| crystal | space group | system | functional | remark | result |
|---|---|---|---|---|---|
| gallium phosphide | - | P antisite on the Ga site, charge +1, spin 1/2, about C3v symmetry, nucleus: Ga with 4 P at 2.36 Å, 5.87 Å from the atom with the most spin, mean of 3 alike | HSE06 | the isotropic part lacks core polarization | principal value of A(⁶⁹Ga) closest to zero 35.7 MHz; middle principal value of A(⁶⁹Ga) by magnitude 36.0 MHz; principal value of A(⁶⁹Ga) with the greatest magnitude 41.9 MHz |
| rutile germania | - | complex of N at the O position and N at the O position, charge +1, spin 1/2, about C1 symmetry, nucleus: Ge with 5 O at 1.84 to 1.93 Å and 1 N at 1.93 Å, 1.93 Å from the atom with the most spin | HSE06 | this charge is never the stable one; the isotropic part lacks core polarization | ⁷³Ge hyperfine principal value A<sub>1</sub> (ordered by increasing magnitude) 15.0 MHz; ⁷³Ge A-tensor principal component (second largest in magnitude) 15.0 MHz; largest-magnitude principal value of the ⁷³Ge hyperfine tensor 16.2 MHz |
| V_O defect in the interface region of GeO<sub>2</sub> on Ge(001) | - | 5.1 Å into the amorphous GeO2 from interface 2, total charge 0, reaction: Ge-Ge + HF → Ge-F + H-Ge | r2SCAN+rVV10 | one path at one site in one model; may include a change elsewhere in the stack; not checked against measurements | activation barrier in the forward direction 1.23 eV; backward barrier 2.02 eV; ΔE<sub>rxn</sub> -0.79 eV |
| a shorted capacitor of polar (Pca21) HfO2 (111) between Ru(0001) electrodes | - | 6 cation planes thick, hcp Ru strained to fit the film, abrupt single-domain model, polarization counted from cubic fluorite, polarized from bottom to top, with one O vacancy just under cation plane 2 from the bottom (by its place in the cubic fluorite), on a site that is fourfold in the bulk, one per 45 Å², neutral cell | PBEsol with a finer k-mesh on r2SCAN+rVV10 geometries | not checked against measurements; includes a local reversal of the film's polarization | uncorrected vacancy formation energy referenced to O<sub>2</sub> at 0 K 5.99 eV |
| the gas-phase dissociation YCl2(OtBu) → YCl2 + OtBu | - | - | r2SCAN-D4//ωB97X-D3(BJ) | not checked against measurements | D_0 4.99 eV |
| diamond-cubic Ge | Fd-3m | S on Ge's site next to S on Ge's site, at the measured lattice, charge +2, D3d symmetry, local vibrational mode: the highest of 2, shared by the defect's S and S, 2-fold degenerate | RPBE | - | harmonic vibrational frequency (64-site supercell, single k-point) 307 cm-1 |
| hexagonal La2O3 | P-3m1 | N on O's site next to a vacancy of La, charge -3, spin 1/2, on the O site with 6 La at a mean 2.73 Å, about C1 symmetry, nucleus: O with 3 La at 2.28 to 2.31 Å, 3.44 Å from the atom with the most spin, mean of 2 alike | HSE06 | - | ¹⁷O A-tensor eigenvalue of smallest magnitude -0.43 MHz; oxygen-17 hyperfine interaction tensor eigenvalue with the middle absolute value -0.59 MHz; largest-magnitude principal value of the ¹⁷O hyperfine tensor -4.96 MHz; core spin-polarisation contribution to A<sub>iso</sub>(¹⁷O) 1.19 MHz |
| Q³ α-cristobalite SiO<sub>2</sub>(101) surface (4.9 SiOH nm⁻²) | - | band of the Si-O stretch of OH bonded to Si (mixed with the bend of OH bonded to Si; motion of the slab's own bonds; 8 modes per cell) at the reacting site after the step O-SiMe3* + AlCl3 → O-AlCl2* + SiMe3Cl (earlier: SiMe3(NMe2) binds at O-H and loses NMe2 as HNMe2), slab model with a cell area of 1.6 nm² | PBEsol | not checked against measurements; the product may have lower forms | integrated IR absorption intensity per cell, polarised along the surface normal 530 km/mol |